Computed values

DFT (r2SCAN) gives Sc2Sn3 [#43] a σ_abs/V for a small spherical nanoparticle in water at λ = 400–700 nm of 12 μm²/μm³ and a σ_abs/V for a small spherical nanoparticle in water at λ = 700–1350 nm of 3.9 μm²/μm³.

r2SCAN+rVV10 shifted to the HSE06 gap predicts that RbReCl4 [#63] has a calculated absorption onset relative to the band gap of 0.03 eV, an energy at which direct absorption first reaches 10 per micrometre of 1.80 eV, a direct contribution to the absorption coefficient at 589 nm of 0.34 per μm and an ideal solar cell efficiency for a 0.5 μm thick absorber with direct absorption only of 20.0 %.

DFT (r2SCAN) gives VMo2Si [#131] a main component V_zz of the EFG tensor at V of 1.29 ×10²¹ V/m², a η_Q(V) of 0.00, a modulus of the vanadium nuclear quadrupole coupling e²Qq/h of 1.62 MHz, a highest-frequency V NQR line of 0.347 MHz, a main component V_zz of the EFG tensor at Mo of 6.70 ×10²¹ V/m² and a η_Q(Mo) of 0.37.

r2SCAN+rVV10 predicts that CsGdSe2 [R-3m] has a splitting between the top valence band and the next same-spin band of 0.00 eV.

r2SCAN+rVV10 predicts that C11H7ClO3 [P-1] has an energy offset between the first and second valence bands of 0.27 eV.

DFT (r2SCAN) predicts that BaPdHfSe3 [#63] has a main component V_zz of the EFG tensor at Ba of -5.18 ×10²¹ V/m², a η_Q(Ba) of 0.74, a modulus of the barium nuclear quadrupole coupling e²Qq/h of 29.6 MHz, a highest-frequency Ba NQR line of 16.1 MHz, a main component V_zz of the EFG tensor at Hf of -8.43 ×10²¹ V/m² and a η_Q(Hf) of 0.91.

r2SCAN+rVV10 gives BiSb3 [R-3m] a bare intraband plasma frequency ħω_p of 1.76 eV, a lowest of the three principal unscreened plasma energies of 1.68 eV, a lowest volume plasmon energy E_p of 15.05 eV, a −Re(ε)/Im(ε) at a wavelength of 633 nm of 0.06, a solar absorptance α_s (opaque) of 30 % and a T_vis of a 10 nm film of 8 %.

DFT (r2SCAN) predicts that NaHg6In [#65] has a N(E_F) including spin-orbit coupling of 0.29 per eV per atom.

DFT (r2SCAN) predicts that YGa2Sb [#123] has an imaginary part of the interband dielectric function at 3 eV of 14 and an imaginary part of the interband dielectric function at 5 eV of 6.9.

DFT (r2SCAN) gives MgCuAl [#38] a per-atom electron population of the occupied Cu(3d) states of 9.8, an occupied Cu 3d band centre relative to E_F of -3.56 eV, a per-atom electron population of the occupied Al(3p) states of 3.0 and an occupied Al 3p band centre relative to E_F of -3.70 eV.

DFT (r2SCAN) gives Y4CuIn [P21/m] an imaginary part of the interband dielectric function at 3 eV of 9.3 and an imaginary part of the interband dielectric function at 5 eV of 6.6.

DFT (r2SCAN) predicts that SrAuZn [#12] has an imaginary part of the interband dielectric function at 3 eV of 6.0 and an imaginary part of the interband dielectric function at 5 eV of 4.8.

DFT (r2SCAN) gives VCrPt14 [#123] an average Bader charge of V of 1.46 e, an average Bader charge of Cr of 1.22 e and an average Bader charge of Pt of -0.19 e.

DFT (r2SCAN) predicts that Sc4HfCo5 [#123] has a main component V_zz of the EFG tensor at Hf of 4.31 ×10²¹ V/m², a η_Q(Hf) of 0.00, a modulus of the hafnium nuclear quadrupole coupling e²Qq/h of 352 MHz and a highest-frequency Hf NQR line of 75.3 MHz.

r2SCAN+rVV10 gives NdSmBr5 [P21/m] a V/N of 30.1 Å3/atom.

DFT (r2SCAN) gives RbMgHF2 [P4/mmm] a main component V_zz of the EFG tensor at Rb of -0.48 ×10²¹ V/m², a η_Q(Rb) of 0.00, a modulus of the rubidium nuclear quadrupole coupling e²Qq/h of 1.54 MHz, a highest-frequency Rb NQR line of 0.772 MHz, a main component V_zz of the EFG tensor at Mg of 0.23 ×10²¹ V/m² and a η_Q(Mg) of 0.00.

DFT (r2SCAN) gives YPd5Al [#123] a calculated energy gap of 0.00 eV.

r2SCAN shifted to the HSE06 gap with spin–orbit coupling gives Rb2Y2Te3Se [#156] a calculated absorption onset relative to the band gap of 1.00 eV, an energy at which direct absorption first reaches 10 per micrometre of 2.78 eV, a direct contribution to the absorption coefficient at 589 nm of 0.00 per μm and an ideal solar cell efficiency for a 0.5 μm thick absorber with direct absorption only of 5.8 %.

DFT (r2SCAN) predicts that Y6Zn23C [#225] has an imaginary part of the interband dielectric function at 0.5 eV of 56, an imaginary part of the interband dielectric function at 0.75 eV of 37, an imaginary part of the interband dielectric function at 1 eV of 42, an imaginary part of the interband dielectric function at 1.25 eV of 39, an imaginary part of the interband dielectric function at 1.5 eV of 32 and an imaginary part of the interband dielectric function at 2 eV of 25.

r2SCAN+rVV10 gives CaAgSb [P63/mmc] an imaginary part of the interband dielectric function at 0.5 eV of 0.01, an imaginary part of the interband dielectric function at 0.75 eV of 0.54, an imaginary part of the interband dielectric function at 1 eV of 1.9, an imaginary part of the interband dielectric function at 1.25 eV of 2.5, an imaginary part of the interband dielectric function at 1.5 eV of 3.9 and an imaginary part of the interband dielectric function at 2 eV of 16.

r2SCAN+rVV10 predicts that C10H24Cl3CuN [#2] has a Cu local moment of 0.56 μ_B.

r2SCAN+rVV10 gives KNaTl2Br8 [#82] a m*_DOS (electrons) of 0.45 m_0, an effective density of states for electrons at T = 300 K of 7.6e+18 cm⁻³, a CB1–CB2 separation of 0.92 eV, an effective hole mass of 3.8 m_0, a valence band DOS mass of 8.2 m_0 and a N_V (300 K) of 5.9e+20 cm⁻³.

DFT (r2SCAN) gives Sc2CoNi [#123] a single-crystal elastic constant C11 of 194 GPa, a single-crystal elastic constant C12 of 73.7 GPa, a single-crystal elastic constant C13 of 63.6 GPa, a single-crystal elastic constant C33 of 191 GPa, a single-crystal elastic constant C44 of 56.5 GPa and a single-crystal elastic constant C66 of 60.4 GPa.

hybrid DFT (HSE06) gives Tl2FeF5 [P4/mmm] a largest sphere-integrated Fe moment magnitude of 4.08 μ_B and a largest sphere-integrated F moment magnitude of 0.10 μ_B.